Calculated properties

When the reaction H2O* + O* → 2 OH* on Si-terminated HfSi(210) (axes b < c < a) is calculated with optB88-vdW//rev-vdW-DF2 (remark: the same calculation in rev-vdW-DF2 missed its lab check), the activation barrier from the separately adsorbed reactants is 0.47 eV.
We ran HSE06 on the Ga vacancy neighboring Sc on the Ga site (V_Ga–Sc_Ga) in α-gallium nitride (in its lowest form at each charge) (remark: not checked against measurements) and found that its change in formation energy at a hydrostatic volume change of -1.5% (charge -2, Fermi level at the valence band top) is 160 meV, its change in formation energy at a hydrostatic volume change of +1.5% (charge -2, Fermi level at the valence band top) is -175 meV, its change in formation energy at -2% biaxial strain in the (001) plane (charge -2, Fermi level at the valence band top) is 276 meV, its change in formation energy at +2% biaxial strain in the (001) plane (charge -2, Fermi level at the valence band top) is -736 meV, its change in formation energy at -1% strain under uniaxial stress along [100] in the most favourable orientation (charge -2, Fermi level at the valence band top) is -29 meV and its change in formation energy at +1% strain under uniaxial stress along [100] in the most favourable orientation (charge -2, Fermi level at the valence band top) is -158 meV.
When Cd on Sn's site in rutile SnO2 (P42/mnm) (charge -1, spin 1/2, about C2h symmetry, nucleus: Sn with 6 O at 2.04 to 2.07 Å, 2.04 Å from the atom with the most spin, mean of 2 alike) is calculated with PBEsol on HSE06 geometries (remark: the isotropic part lacks core polarization), the isotropic ¹¹⁹Sn hyperfine coupling a is 82.9 MHz and the axial ¹¹⁹Sn hyperfine coupling b (A∥ = a + 2b) is -2.89 MHz.
When Ag on the Si site (Ag_Si) in α-quartz silica (#154) (charge +1, spin 1, about C1 symmetry, nucleus: O with 1 Si at 1.70 Å and 1 Ag at 2.23 Å, 2.94 Å from the atom with the most spin) is calculated with HSE06 (remark: a lower, rearranged state exists; may be spin-contaminated), the isotropic ¹⁷O hyperfine coupling a is -22.1 MHz, the axial ¹⁷O hyperfine coupling b (A∥ = a + 2b) is -66.8 MHz, the quadrupole coupling eQVzz/h of ¹⁷O is -14.3 MHz, the field-gradient asymmetry η is 0.58, the net spin on the atom (in its Voronoi cell) is 0.907 electrons and the net s spin on the atom (in its PAW sphere) is 0.012 electrons.
We ran G0W0@ωB97X-D3(BJ)//ωB97X-D3(BJ) on gaseous W(CO)(NO) (name: carbonyl(nitrosyl)tungsten) (remark: not checked against measurements) and found that its binding energy of occupied level 1 (counted from the highest, with levels of like energy grouped) is 7.3 eV, its binding energy of occupied level 2 (counted from the highest, with levels of like energy grouped) is 7.8 eV, its binding energy of occupied level 3 (counted from the highest, with levels of like energy grouped) is 7.8 eV, its binding energy of occupied level 4 (counted from the highest, with levels of like energy grouped) is 8.5 eV, its binding energy of occupied level 5 (counted from the highest, with levels of like energy grouped) is 8.6 eV and its binding energy of occupied level 6 (counted from the highest, with levels of like energy grouped) is 8.8 eV.
When an ordered alloy formed by replacing 1 out of every 8 In atoms with Be in indium phosphide (#216) (neutral In7BeP8 cell of symmetry F-43m, in tension along [111], other stresses relaxed) is calculated with r²SCAN (remark: on a k-mesh that may miss the band edges), the calculated band gap (from the highest filled to the lowest empty level, so zero if the guest adds carriers, at 10% tensile strain) is 0.00 eV, the calculated band gap (from the highest filled to the lowest empty level, so zero if the guest adds carriers, at 12.5% tensile strain) is 0.00 eV, the calculated band gap (from the highest filled to the lowest empty level, so zero if the guest adds carriers, at 15% tensile strain) is 0.00 eV, the calculated band gap (from the highest filled to the lowest empty level, so zero if the guest adds carriers, at 17.5% tensile strain) is 0.00 eV, the calculated band gap (from the highest filled to the lowest empty level, so zero if the guest adds carriers, at 18.9% tensile strain) is 0.00 eV and the calculated band gap (from the highest filled to the lowest empty level, so zero if the guest adds carriers, at 19.5% tensile strain) is 0.00 eV.
When a C atom (in a molecule with no bond to the surface; bonded to 3 H and Pt; one of 3 alike) of intact adsorbed Pt(MeCp)Me3 on hydroxylated (0001) surface of α-Al2O3 with a bridging OH density of 15.3 nm⁻² (coverage 0.73 per nm²) is calculated with r2SCAN on r2SCAN+rVV10 geometries, the Bader charge of C (ground state) is -0.11 e, the Bader charge of C (with the core hole, counting its charge) is -1.01 e, the adsorbate's gain of Bader electrons with the core hole (which overstates the charge transfer) is 0.05 and the range of the initial-state C 1s shifts over the like atoms (highest less lowest) is 0.12 eV.
We ran HSE06-D3(BJ)//r2SCAN+rVV10 on the etch step (*Cl)2(*O)TiCl2 → the surface without it + TiCl4(g) (TiCl4 leaving; once the site has reacted with 4 HCl) on anatase TiO2(001) without adsorbates (1.28 nm² cell) (remark: not checked against measurements; it's only for a move to another site; the saddle may be that of another motion; the surface is metastable, as it has a lower form) and found that its activation barrier is 1.25 eV and its reverse barrier (from the adsorbed products) is 0.15 eV.
When the Pt_Ni-H_i pair in nickel monosilicide (#62) (MnP type structure, 96-site supercell) is calculated with r²SCAN (remark: not checked against measurements; only an order of magnitude, with no vibrational entropy), the log10 of the equilibrium pairing constant (the pairs' concentration over the product of the lone atoms', all per host atom, in dilute solution at 100 °C) is 0.9 and the log10 of the equilibrium pairing constant (the pairs' concentration over the product of the lone atoms', all per host atom, in dilute solution at 400 °C) is 0.9.
We ran ωB97X-D3(BJ) on the pre-reactive complex for the protonolysis reaction InCl3 + CH3SH → In(CH3S)Cl2 + HCl in the gas phase (singlet) and found that its In-Cl distance (bond that the reaction breaks) is 2.33 Å, its In-Cl Mayer bond order (bond that the reaction breaks) is 0.95, its H-S distance (bond that the reaction breaks) is 1.34 Å, its H-S Mayer bond order (bond that the reaction breaks) is 0.94, its In-S distance (bond that the reaction forms) is 2.61 Å and its In-S Mayer bond order (bond that the reaction forms) is 0.48.
We ran r²SCAN on an O atom (bonded to 1 Ga and 2 Zn; 2.73 Å from the defect) at an O vacancy with one H 2.2 Å away (charge -1; as H on metal; the missing O was bonded to 2 In and 1 Zn; the metals nearest to the vacant site are Zn at 1.7 Å, In at 2.0 Å, In at 2.4 Å, Zn at 2.9 Å and Ga at 3.5 Å) in a-In–Ga–Zn–O with cation ratio In:Ga:Zn = 2:1:2 (remark: not checked against measurements; a learned potential made the glass; metals trap two of the electrons, and in HSE06 such forms are almost never as stable as charge +1; without the cell's charged background, about 0.2 eV higher per unit of positive charge; with the core hole its sign may differ) and found that its initial-state O 1s binding-energy shift (relative to its element's mean in the defect-free film) is -0.04 eV and its initial-state O 1s binding-energy shift (relative to the same atom without the defect) is -0.08 eV.
When an O atom (neighbours In at 2.11 Å (which has 4 O), In at 2.18 Å (6 O), In at 2.19 Å (5 O), In at 2.23 Å (5 O); 2.67 Å from the defect) at an O vacancy holding one H (charge -1; as H on metal; the missing O was bonded to 3 In; nearest metals In at 1.7 Å, In at 1.9 Å, In at 2.2 Å, In at 3.3 Å and In at 3.7 Å) in amorphous In-Zn oxide (In:Zn = 2:1) is calculated with r²SCAN (remark: such values missed their lab check; a learned potential made the glass; it may ionize in a larger cell; metals trap two of the electrons, and in HSE06 such forms are almost never as stable as charge +1), the quadrupole coupling C_Q of ¹⁷O is 1.92 MHz and the field-gradient asymmetry η is 0.45.